crystal, symmetry, case, method, remark, result
MoF₅(g) + 13/4 SiH₄(g) → MoSi₂(s) + 5/4 SiF₄(g) + 13/2 H₂(g), -, -, r²SCAN+rVV10//rev-vdW-DF2, "this method missed its lab check, putting depositions too far uphill", "electronic energy of reaction -7.91 eV; free energy of reaction, ΔGr, at 200 °C and a partial pressure of 1 bar for each gas -9.42 eV; free energy of reaction, ΔGr, at 300 °C and a partial pressure of 1 bar for each gas -9.70 eV; free energy of reaction, ΔGr, at 400 °C and a partial pressure of 1 bar for each gas -10.00 eV"
"attack of HF₂⁻, accompanied by NH₄⁺, that cleaves the Ge–Si bond of Ge(SiH₃)(OH)₂-SiH₃ (a molecular model of SiGe) in water", -, "3 additional explicit water molecules, 1 M preassociated etchant, associative pathway", ωB97M-V/SMD//B3LYP-D4, this method missed its lab check; the change with temperature is unreliable; ωB97M-V's barriers for Ge and SiGe are far above those from measured etch rates, largest free energy barrier at 80 °C measured from the reactants or any preceding minimum 145.6 kJ/mol; log10 of the Eyring rate constant per bond (s⁻¹) at 80 °C and 1 M preassociated etchant -8.7
tetragonal Hf₀.₅Zr₀.₅O₂ in P42/nmc with Al at 6.25% and Ga at 6.25% of the cation sites and O vacancies at 3.12% of the O sites for charge neutrality, -, "cell and ions relaxed to zero stress, single Hf₁₄Zr₁₄Al₂Ga₂O₆₂ SQS cell", r²SCAN+rVV10, "the tetragonal cell is distorted, and is tetragonal only on average", cell volume normalized per cation site 33.27 Å³
gas-phase reaction Ru(C2H5)Cp(CO)2 + cyclo[OSiH2OSiH2OSiH2] → Ru(OSiH2OSiH2OSiH2CH2CH3)Cp(CO)2, -, second reactant: a molecular model of a siloxane ring of three Si; surface modeled: silica, ωB97M-V//ωB97X-D3(BJ), "not checked against measurements; part of the path wasn't followed, so the barrier may be higher", activation enthalpy at 298 K relative to the separated reactants on the singlet surface 235.0 kJ/mol
gaseous Ni(EtCp)H, -, name: (ethylcyclopentadienyl)hydridonickel, ωB97M-V//ωB97X-D3(BJ), -, multiplicity of the most stable spin state 3
(111) surface of Al₃Li in the L1_2 structure after adsorption of one N atom per simulation cell, -, slab supercell with a 111 Å² surface area per side, LAK + Boltzmann transport, the same calculation in r2SCAN missed its lab check on pure metals, "diffuse scattering fraction 1 - p (0 for specular scattering) 0.737; resistivity increase due to surface scattering times film thickness, per surface, for thick films 10.86 μΩ cm nm; diffuse-scattering cross-section of a single defect 5.8 Å²; Δ(ρd) at 1 defect/nm², relative to the clean surface 0.86 μΩ cm nm"
reactant complex of the gas-phase oxidative addition Ir(C2H4)Cp + HI → IrH(C2H4)CpI, -, multiplicity: singlet, PW6B95-D3(BJ)//ωB97X-D3(BJ), not checked against measurements, "H(298 K) − ΣH(free reactants, 298 K) -75.9 kJ/mol"
"initially bare Si0.5Ge0.5(100), with buckled dimers (p(2×2)), after adsorbing 4.9 HCl per nm²", -, 1.23 nm² surface cell, r²SCAN+rVV10, "a rebuilt layer, which a real surface needn't reach; from a provisional projection; one random arrangement of the alloy", "arithmetic mean of the H-Ge ICOHP over added H atoms bonded to 1 Ge -6.13 eV; mean BO(H–Ge) by ICOBI, added H bonded to 1 Ge 0.93"
gas-phase ligand exchange between SnCl₂ and Si₂H₆ to form SnHCl and SiH₃SiH₂Cl, -, -, transition-state theory with Eckart tunneling on r²SCAN-D4//ωB97X-D3(BJ), not checked against measurements, "log10 k at 100 °C (high-pressure limit, k in cm³ molecule⁻¹ s⁻¹) -23.8; log10 k at 200 °C (high-pressure limit, k in cm³ molecule⁻¹ s⁻¹) -21.8; log10 k at 300 °C (high-pressure limit, k in cm³ molecule⁻¹ s⁻¹) -20.5; log10 k at 400 °C (high-pressure limit, k in cm³ molecule⁻¹ s⁻¹) -19.6"
amorphous In-Ga-Zn oxide (In:Ga:Zn = 3:1:1), -, "O atom (bonded to 3 In and 1 Zn; 3.17 Å from the defect) at an O vacancy holding two H (charge 0; as two H on metals; the missing O was bonded to 1 In and 3 Zn; nearest metals Zn at 1.9 Å, Zn at 2.1 Å, In at 2.1 Å, Zn at 2.8 Å and Zn at 3.3 Å)", HSE06 on r²SCAN geometries, such values missed their lab check; a learned potential made the glass, oxygen-17 quadrupolar coupling C_Q 2.68 MHz
Sc, P63/mmc, coherent twin boundary on (10-12), LDA on r²SCAN geometries, not checked against measurements, fault energy per unit area 169 mJ/m²
the reaction HF* → F* + H* on Si/Ti-terminated Ti5Si3(0001), -, -, harmonic transition-state theory on rev-vdW-DF2, this method missed its lab check on barriers; the program warned about an electronic state, "log10 of the forward rate constant in s⁻¹ at 200 °C 13.0; log10 of the forward rate constant in s⁻¹ at 300 °C 13.1; log10 of the forward rate constant in s⁻¹ at 400 °C 13.1; log10(k_rev/s⁻¹) at 300 °C, per site at unit coverages -15.9; log10 of the probability of reaction per surface impingement from the gas at 300 °C 0.0"
the gas-phase dissociation SnHCl → SnCl + H, -, -, ωB97M-V//ωB97X-D3(BJ), not checked against measurements, 0 K bond dissociation energy 2.51 eV
CoGa3, P42/mnm, r2SCAN structure, HSE06 + Boltzmann transport with a constant mean free path, not checked against measurements, "orbital magnetoresistance with the field perpendicular to the current (three-axis average, field × mean free path = 100 T nm) 2.4 %; orbital magnetoresistance with the field perpendicular to the current (three-axis average, field × mean free path = 1000 T nm) 76 %; three-axis-averaged longitudinal orbital magnetoresistance at Bλ = 100 T·nm 1.8 %; three-axis-averaged longitudinal orbital magnetoresistance at Bλ = 1000 T·nm 41 %"
CH₃NCH* on Rh(111), -, -, RPBE//rev-vdW-DF2, the same calculation in rev-vdW-DF2 missed its lab check, "ΔE_form with CH₄, NH₃ and H₂ gases as the energy reference 2.81 eV"
polar o-phase of ZrO₂ (Pca2_1) with Sn substituting 6.25% of the cations and 3.12% of the O sites left vacant without charge compensation, -, "cell and ions relaxed to zero stress, single Zr₃₀Sn₂O₆₂ SQS cell", r²SCAN+rVV10, -, "mean Sn charge state from Bader partitioning, positive for electron loss 1.45 e; mean Zr charge state from Bader partitioning, positive for electron loss 2.68 e; mean O charge state from Bader partitioning, positive for electron loss -1.34 e"